Simulation summary

Q: What does LDA+U give for Nb3VO8 (Cmmm) (-3% uniaxial strain along [010]) (remark: not the ground state)?
A: The net magnetic moment is 0.26 μB per atom.

Task: estimate the PBE result for FePt2 (P-3m1).
Answer: net magnetic moment 1.23 μB per atom

Task: estimate the PBEsol result for intermetallic Fe<sub>2</sub>CoNi (#123) (-1% biaxial strain in the (001) plane).
Answer: net magnetic moment 2.01 μB per atom

Q: What does PBEsol give for titanium(III) oxyfluoride (TiOF) (#166) (+1% biaxial strain in the (0001) plane, other dimensions held)?
A: The net magnetic moment is 0.33 μB per atom.